According to LDA, Cu₂HfP₂ (#164) has a DOS within ~0.2 eV of EF of 0.130 states/eV per atom. In the lab, MnCo2Si (Fm-3m) shows an ordered moment of 3.6 μB (L21, for Mn). According to r2SCAN-L, Heusler MnCo₂Si (#225) has a DOS within ~0.2 eV of EF of 0.305 states/eV per atom, an average electron speed at the Fermi level of 5.167 10⁵ m/s, a spin polarization ratio near the Fermi energy of 99.93 % and a largest local spin magnetic moment μ_spin of 3.062 μB. At the HSE level, Mo2NiB2 (Immm) shows a DOS within ~0.2 eV of EF of 0.257 states/eV per atom. According to v2-sregTM, V₂Zn₅Fe (#21) (remark: doubtful) has a DOS within ~0.2 eV of EF of 0.534 states/eV per atom, a spin polarization ratio near the Fermi energy of 44.95 % and a largest local spin magnetic moment μ_spin of 2.210 μB. At the mBEEF level, LaSc₅Al₄ (#123) shows a DOS within ~0.2 eV of EF of 0.514 states/eV per atom. According to WC, WMoSn (I4/mmm) (+1% biaxial strain in the (001) plane) has a DOS within ~0.2 eV of EF of 0.367 states/eV per atom. According to rVV10, 2H-tantalum disulphide (+1.5% biaxial strain in the (0001) plane) has a DOS within ~0.2 eV of EF of 0.880 states/eV per atom, an elastic strain energy of 6.780 meV/atom and an average in-plane stress (tensile positive) of 3.543 GPa. According to rVV10, Ru₂IrNi₂Al₅ (#99) (-3% uniaxial strain along [100]) has a DOS within ~0.2 eV of EF of 0.445 states/eV per atom. At the SCAN level, SrCdSi (#194) (on the lattice of SrAgSi) shows a DOS within ~0.2 eV of EF of 0.288 states/eV per atom. According to LDA (VWN), Ta2WAl (Fm-3m) has a DOS within ~0.2 eV of EF of 1.130 states/eV per atom and an average electron speed at the Fermi level of 2.712 10⁵ m/s. At the HISS level, CaTiPt₂Al (#119) shows a DOS within ~0.2 eV of EF of 0.570 states/eV per atom. According to r²SCAN, Sc₂InS (#160) has a DOS within ~0.2 eV of EF of 0.508 states/eV per atom, a direction-averaged ωp of 3.462 eV, an ωp (basal plane) of 3.908 eV, a Drude plasma frequency for light polarized along c of 2.326 eV, a direction-averaged ρλ of 19.84 10⁻¹⁶ Ω m² and a basal-plane resistivity scaling figure of merit (ρ0λ) of 16.24 10⁻¹⁶ Ω m². At the rSCAN level, SnGe₅ (#44) (+4.5% biaxial strain in the (010) plane, other dimensions held) shows a DOS within ~0.2 eV of EF of 0.048 states/eV per atom. According to optB86b-vdW, In2GaAsBi2 (I-4m2) has a DOS within ~0.2 eV of EF of 0.108 states/eV per atom. At the HSE level, Sc₂TiPd₃ (#65) shows a DOS within ~0.2 eV of EF of 0.557 states/eV per atom. At the LDA (VWN) level, NbS₂ (niobium(IV) sulfide) (#160) (on the lattice of NbSe2) shows a DOS within ~0.2 eV of EF of 1.090 states/eV per atom and an average electron speed at the Fermi level of 1.847 10⁵ m/s.